Task: estimate the DFT (r2SCAN) result for orthorhombic La₂IrSi (space group Amm2, #38).
Answer: real permittivity ε′ at 633 nm 3.7 and imaginary permittivity ε″ at 633 nm 17

Q: What does r2SCAN+rVV10 give for tetragonal CaZnBi₂ (space group I4/mmm, #139)?
A: The real permittivity ε′ at 633 nm is 13 and the imaginary permittivity ε″ at 633 nm is 14.